Simulation summary

* V2Ru (space group P-3m1, #164), (10-10) facet, 10.7 Å film: DFT-r2SCAN surface energy 2.95 J/m2
* HfCu2Si2 (space group I4/mmm, #139): PET-MAD-S 1.6 (machine-learned potential) shear modulus (Hill average) 63.43 GPa, Young's modulus (Hill average) 167.1 GPa, elastic constant C11 233.5 GPa, elastic constant C12 119.7 GPa, elastic constant C13 102.0 GPa, elastic constant C33 254.8 GPa